First-principles data

formula & space group & case & functional & DOS near EF (about ±0.2 eV) [states/eV per atom] \\
\hline
Pd3Cu & Cmmm & on the lattice of Ni3Cu & WC & 0.761 \\